[r2SCAN meta-GGA] amorphous oxide of In and Zn in the atomic ratio 1:5, O atom (bonded to 4 Zn; 3.13 Å from the defect) at an O vacancy (charge 0; the missing O was bonded to 2 In and 2 Zn; nearest metals In at 1.2 Å, Zn at 2.0 Å, In at 2.5 Å, Zn at 2.7 Å and Zn at 3.6 Å) (remark: such values missed their lab check; a learned potential made the glass): nuclear quadrupole coupling constant C_Q of ¹⁷O = -1.97 MHz, quadrupolar asymmetry parameter η_Q = 0.25
[LAK on r²SCAN geometries] amorphous InGaZnO_x (In/Ga/Zn molar ratio 3/2/1), O atom (neighbours Ga at 2.08 Å (which has 4 O), In at 2.09 Å (5 O), In at 2.14 Å (5 O), In at 2.50 Å (6 O); 2.47 Å from the defect) at an O vacancy (charge +2; the missing O was bonded to 1 In, 1 Ga and 1 Zn; nearest metals Ga at 2.2 Å, In at 2.5 Å, Zn at 2.6 Å, In at 3.1 Å and Ga at 3.5 Å) (remark: such values missed their lab check; a learned potential made the glass): nuclear quadrupole coupling constant C_Q of ¹⁷O = 3.64 MHz, quadrupolar asymmetry parameter η_Q = 0.38
[LAK on r²SCAN geometries] amorphous Ga-Zn oxide (Ga:Zn = 1:2), O atom (bonded to 2 Ga and 2 Zn; 3.08 Å from the defect) at an O vacancy holding one H (charge +1; as H on metal; the missing O was bonded to 4 Zn; nearest metals Zn at 1.7 Å, Zn at 1.9 Å, Zn at 2.1 Å, Zn at 2.4 Å and Zn at 3.4 Å) (remark: such values missed their lab check; a learned potential made the glass): nuclear quadrupole coupling constant C_Q of ¹⁷O = 1.92 MHz
[LAK on r²SCAN geometries] amorphous In-Zn oxide (In:Zn = 2:1), O atom (bonded to 3 In and 1 Zn; 2.58 Å from the defect) at an O vacancy holding one H (charge -1; as H on metal; the missing O was bonded to 3 In; nearest metals In at 1.9 Å, In at 2.0 Å, In at 2.7 Å, Zn at 3.0 Å and Zn at 3.1 Å) (remark: such values missed their lab check; a learned potential made the glass; it may ionize in a larger cell; metals trap two of the electrons, and in HSE06 such forms are almost never as stable as charge +1): nuclear quadrupole coupling constant C_Q of ¹⁷O = 2.28 MHz